{"formula": "SrCaMg2Sn2", "sg": "P3m1", "xc": "r2SCAN meta-GGA", "zz component of the Sr electric-field-gradient tensor in its principal axis system [×10²¹ V/m²]": 0.13, "EFG asymmetry (Sr)": 0.00, "modulus of the strontium nuclear quadrupole coupling e²Qq/h [MHz]": 0.947, "highest NQR transition frequency for Sr [MHz]": 0.158, "zz component of the Ca electric-field-gradient tensor in its principal axis system [×10²¹ V/m²]": -0.07, "EFG asymmetry (Ca)": 0.00}
{"formula": "La2TiPd3Sb4", "sg": "P-4m2, tetragonal", "xc": "r2SCAN meta-GGA", "zz component of the La electric-field-gradient tensor in its principal axis system [×10²¹ V/m²]": 2.74, "EFG asymmetry (La)": 0.21, "modulus of the lanthanum nuclear quadrupole coupling e²Qq/h [MHz]": 13.6, "highest NQR transition frequency for La [MHz]": 2.91, "zz component of the Ti electric-field-gradient tensor in its principal axis system [×10²¹ V/m²]": -3.63, "EFG asymmetry (Ti)": 0.00}
{"formula": "tetragonal TlInSe2", "sg": "I4/mcm", "xc": "r2SCAN+rVV10", "zz component of the Tl electric-field-gradient tensor in its principal axis system [×10²¹ V/m²]": 2.82, "EFG asymmetry (Tl)": 0.00, "zz component of the In electric-field-gradient tensor in its principal axis system [×10²¹ V/m²]": -4.07, "EFG asymmetry (In)": 0.00, "modulus of the indium nuclear quadrupole coupling e²Qq/h [MHz]": 75.9, "highest NQR transition frequency for In [MHz]": 12.7}
{"formula": "Sr4Nb2O9", "sg": "P63/m, hexagonal", "xc": "r2SCAN meta-GGA", "zz component of the Nb electric-field-gradient tensor in its principal axis system [×10²¹ V/m²]": 8.34, "EFG asymmetry (Nb)": 0.00, "modulus of the niobium nuclear quadrupole coupling e²Qq/h [MHz]": 64.6, "highest NQR transition frequency for Nb [MHz]": 10.8}
{"formula": "ordered Hf0.5Ti2.5In2", "sg": "P4/mmm, tetragonal", "xc": "r2SCAN meta-GGA", "zz component of the Hf electric-field-gradient tensor in its principal axis system [×10²¹ V/m²]": -19.6, "EFG asymmetry (Hf)": 0.00, "modulus of the hafnium nuclear quadrupole coupling e²Qq/h [MHz]": 1598, "highest NQR transition frequency for Hf [MHz]": 342}
{"formula": "Gd6OsO12", "sg": "R-3, rhombohedral", "xc": "r2SCAN meta-GGA", "zz component of the Gd electric-field-gradient tensor in its principal axis system [×10²¹ V/m²]": -26.5, "EFG asymmetry (Gd)": 0.52, "modulus of the gadolinium nuclear quadrupole coupling e²Qq/h [MHz]": 815, "highest NQR transition frequency for Gd [MHz]": 425}
{"formula": "YHf2Ni9", "sg": "R-3m, rhombohedral", "xc": "r2SCAN meta-GGA", "zz component of the Y electric-field-gradient tensor in its principal axis system [×10²¹ V/m²]": 5.38, "EFG asymmetry (Y)": 0.00, "zz component of the Hf electric-field-gradient tensor in its principal axis system [×10²¹ V/m²]": 5.45, "EFG asymmetry (Hf)": 0.00, "modulus of the hafnium nuclear quadrupole coupling e²Qq/h [MHz]": 444, "highest NQR transition frequency for Hf [MHz]": 95.2}
{"formula": "CdZrI6", "sg": "P-31m, trigonal", "xc": "r2SCAN+rVV10", "zz component of the I electric-field-gradient tensor in its principal axis system [×10²¹ V/m²]": -26.9, "EFG asymmetry (I)": 0.51, "modulus of the iodine nuclear quadrupole coupling e²Qq/h [MHz]": 448, "highest NQR transition frequency for I [MHz]": 129}
{"formula": "AgGaGeSe4", "sg": "I-4, tetragonal", "xc": "r2SCAN+rVV10", "zz component of the Ag electric-field-gradient tensor in its principal axis system [×10²¹ V/m²]": 3.29, "EFG asymmetry (Ag)": 0.00, "zz component of the Ga electric-field-gradient tensor in its principal axis system [×10²¹ V/m²]": -0.41, "EFG asymmetry (Ga)": 0.00, "modulus of the gallium nuclear quadrupole coupling e²Qq/h [MHz]": 1.71, "highest NQR transition frequency for Ga [MHz]": 0.855}
{"formula": "PtSnS", "sg": "Pca21, orthorhombic", "xc": "r2SCAN meta-GGA", "zz component of the Sn electric-field-gradient tensor in its principal axis system [×10²¹ V/m²]": 20.3, "EFG asymmetry (Sn)": 0.03, "zz component of the S electric-field-gradient tensor in its principal axis system [×10²¹ V/m²]": -1.46, "EFG asymmetry (S)": 0.72, "modulus of the sulfur nuclear quadrupole coupling e²Qq/h [MHz]": 2.44, "highest NQR transition frequency for S [MHz]": 1.32}
{"formula": "SrMgRhZn2", "sg": "P4/mmm", "xc": "r2SCAN meta-GGA", "zz component of the Sr electric-field-gradient tensor in its principal axis system [×10²¹ V/m²]": -0.23, "EFG asymmetry (Sr)": 0.00, "modulus of the strontium nuclear quadrupole coupling e²Qq/h [MHz]": 1.67, "highest NQR transition frequency for Sr [MHz]": 0.279, "zz component of the Mg electric-field-gradient tensor in its principal axis system [×10²¹ V/m²]": -3.53, "EFG asymmetry (Mg)": 0.00}
{"formula": "La5CuAg4", "sg": "P4/mmm, tetragonal", "xc": "r2SCAN meta-GGA", "zz component of the Cu electric-field-gradient tensor in its principal axis system [×10²¹ V/m²]": 0.38, "EFG asymmetry (Cu)": 0.00, "modulus of the copper nuclear quadrupole coupling e²Qq/h [MHz]": 2.00, "highest NQR transition frequency for Cu [MHz]": 1.00}
{"formula": "Hf5CrSb2", "sg": "I4/mcm", "xc": "r2SCAN meta-GGA", "zz component of the Cr electric-field-gradient tensor in its principal axis system [×10²¹ V/m²]": -1.10, "EFG asymmetry (Cr)": 0.00, "modulus of the chromium nuclear quadrupole coupling e²Qq/h [MHz]": 3.98, "highest NQR transition frequency for Cr [MHz]": 1.99, "zz component of the Sb electric-field-gradient tensor in its principal axis system [×10²¹ V/m²]": 14.3, "EFG asymmetry (Sb)": 0.79}
{"formula": "Ba2YTaS6", "sg": "R-3m, rhombohedral", "xc": "r2SCAN+rVV10", "zz component of the Y electric-field-gradient tensor in its principal axis system [×10²¹ V/m²]": -4.56, "EFG asymmetry (Y)": 0.00}
{"formula": "CaLa2GaO", "sg": "P4/mmm", "xc": "r2SCAN meta-GGA", "zz component of the Ca electric-field-gradient tensor in its principal axis system [×10²¹ V/m²]": -3.52, "EFG asymmetry (Ca)": 0.00, "modulus of the calcium nuclear quadrupole coupling e²Qq/h [MHz]": 3.48, "highest NQR transition frequency for Ca [MHz]": 0.745, "zz component of the La electric-field-gradient tensor in its principal axis system [×10²¹ V/m²]": -9.22, "EFG asymmetry (La)": 0.17}
{"formula": "YbPd", "sg": "Pnma, orthorhombic", "xc": "r2SCAN meta-GGA", "zz component of the Pd electric-field-gradient tensor in its principal axis system [×10²¹ V/m²]": 4.66, "EFG asymmetry (Pd)": 0.28, "modulus of the palladium nuclear quadrupole coupling e²Qq/h [MHz]": 74.4, "highest NQR transition frequency for Pd [MHz]": 22.0}
{"formula": "MgV2Br6", "sg": "C2/m, monoclinic", "xc": "r2SCAN+U+rVV10", "zz component of the Mg electric-field-gradient tensor in its principal axis system [×10²¹ V/m²]": 0.113, "EFG asymmetry (Mg)": 0.19, "modulus of the magnesium nuclear quadrupole coupling e²Qq/h [MHz]": 0.544, "highest NQR transition frequency for Mg [MHz]": 0.162, "zz component of the V electric-field-gradient tensor in its principal axis system [×10²¹ V/m²]": 0.157, "EFG asymmetry (V)": 0.84}
{"formula": "MnRhPtGa", "sg": "I-4m2, tetragonal", "xc": "r2SCAN meta-GGA", "zz component of the Mn electric-field-gradient tensor in its principal axis system [×10²¹ V/m²]": -1.72, "EFG asymmetry (Mn)": 0.00, "modulus of the manganese nuclear quadrupole coupling e²Qq/h [MHz]": 13.8, "highest NQR transition frequency for Mn [MHz]": 4.13, "zz component of the Rh electric-field-gradient tensor in its principal axis system [×10²¹ V/m²]": 5.17, "EFG asymmetry (Rh)": 0.00}
{"formula": "Dy2Al", "sg": "Pnma, orthorhombic", "xc": "r2SCAN meta-GGA", "zz component of the Al electric-field-gradient tensor in its principal axis system [×10²¹ V/m²]": -0.97, "EFG asymmetry (Al)": 0.53, "modulus of the aluminum nuclear quadrupole coupling e²Qq/h [MHz]": 3.43, "highest NQR transition frequency for Al [MHz]": 0.981}
{"formula": "La2BC2", "sg": "I4/mmm, tetragonal", "xc": "r2SCAN meta-GGA", "zz component of the La electric-field-gradient tensor in its principal axis system [×10²¹ V/m²]": 24.1, "EFG asymmetry (La)": 0.00, "modulus of the lanthanum nuclear quadrupole coupling e²Qq/h [MHz]": 120, "highest NQR transition frequency for La [MHz]": 25.7, "zz component of the B electric-field-gradient tensor in its principal axis system [×10²¹ V/m²]": -3.08, "EFG asymmetry (B)": 0.00}
{"formula": "Ba3Fe2NbO9", "sg": "P-3m1, trigonal", "xc": "r2SCAN+U", "zz component of the Fe electric-field-gradient tensor in its principal axis system [×10²¹ V/m²]": -0.29, "EFG asymmetry (Fe)": 0.00, "zz component of the Nb electric-field-gradient tensor in its principal axis system [×10²¹ V/m²]": -0.56, "EFG asymmetry (Nb)": 0.00, "modulus of the niobium nuclear quadrupole coupling e²Qq/h [MHz]": 4.32, "highest NQR transition frequency for Nb [MHz]": 0.721}
{"formula": "Cs3I2Cl", "sg": "P-3m1, trigonal", "xc": "r2SCAN+rVV10", "zz component of the I electric-field-gradient tensor in its principal axis system [×10²¹ V/m²]": 1.91, "EFG asymmetry (I)": 0.00, "modulus of the iodine nuclear quadrupole coupling e²Qq/h [MHz]": 31.8, "highest NQR transition frequency for I [MHz]": 9.55, "zz component of the Cl electric-field-gradient tensor in its principal axis system [×10²¹ V/m²]": -0.72, "EFG asymmetry (Cl)": 0.00}
{"formula": "ScHfFe4", "sg": "F-43m, cubic", "xc": "r2SCAN meta-GGA", "zz component of the Sc electric-field-gradient tensor in its principal axis system [×10²¹ V/m²]": 0.00, "zz component of the Hf electric-field-gradient tensor in its principal axis system [×10²¹ V/m²]": 0.00, "zz component of the Fe electric-field-gradient tensor in its principal axis system [×10²¹ V/m²]": -6.20, "EFG asymmetry (Fe)": 0.00}
{"formula": "Ba2Co2PaO6", "sg": "R-3m, rhombohedral", "xc": "r2SCAN+U", "zz component of the Ba electric-field-gradient tensor in its principal axis system [×10²¹ V/m²]": 1.33, "EFG asymmetry (Ba)": 0.00, "modulus of the barium nuclear quadrupole coupling e²Qq/h [MHz]": 7.59, "highest NQR transition frequency for Ba [MHz]": 3.80, "zz component of the Co electric-field-gradient tensor in its principal axis system [×10²¹ V/m²]": -1.27, "EFG asymmetry (Co)": 0.00}